Simulation summary

Zn6K2O7 (P4_2/mnm); DFT (r2SCAN); formation energy from the elements: -1.60 eV per atom
C6H8O6U (P-1); r²SCAN+rVV10; formation energy from the elements: -1.01 eV per atom
C2H16B9N (P2_1); r²SCAN+rVV10; formation energy from the elements: -0.07 eV per atom
YMgO4B (Pnma); DFT (r2SCAN); formation energy from the elements: -3.20 eV per atom
CsBaCrO4 (P21/m); r²SCAN+U; formation energy from the elements: -2.39 eV per atom
Al6Pd5Ni (Immm); DFT (r2SCAN); formation energy from the elements: -0.84 eV per atom
Rb3USe4 (P2/c); r²SCAN+rVV10; formation energy from the elements: -1.48 eV per atom
Ni2BiSbO6 (R3); r²SCAN+U; formation energy from the elements: -1.40 eV per atom
Au2Pt (R-3m); DFT (r2SCAN); formation energy from the elements: 0.02 eV per atom
Ir3Fe (P6_3/mmc); DFT (r2SCAN); formation energy from the elements: -0.07 eV per atom
Ir2Mg3Sr4 (C2/m); DFT (r2SCAN); formation energy from the elements: -0.21 eV per atom
weberite-type NbNd3O7 (Cmcm); DFT (r2SCAN); formation energy from the elements: -3.51 eV per atom
ordered Rb0.5K0.5AgBr2 (I222); r²SCAN+rVV10; formation energy from the elements: -1.17 eV per atom
YMnFeP2 (I-4m2); DFT (r2SCAN); formation energy from the elements: -0.90 eV per atom
Al2IrHf6 (P-62m); DFT (r2SCAN); formation energy from the elements: -0.49 eV per atom
EuHP4O12 (P-1); DFT (r2SCAN); formation energy from the elements: -2.40 eV per atom